Computed values

PBEsol+DMFT predicts that P substituting for Sb in Ni9Zn2Sb (P4/mmm) (1 in 4) has a highest long-lived on-site d-electron moment in the paramagnetic (PM) phase of 0.264 μB and a largest instantaneous d-shell magnetic moment of 1.004 μB.

AM05 gives a neutral Na vacancy (16-fold site) in hexagonal Na6CoSe4 (P63mc) (calculated in a cell of 44 atoms) a computed width of the largest electronic gap close to E_F of 0.212 eV and a computed ε(lowest unoccupied) − ε(highest occupied) of 0.000 eV.

HSE06 gives monoclinic La3Cu2Zn7 (C2/m) a computed E_g of 0.00 eV.

PBEsol+DMFT predicts that the (010) surface of VAu (P21/m) (4.1 Å film) has a computed E_g of 0.00 eV.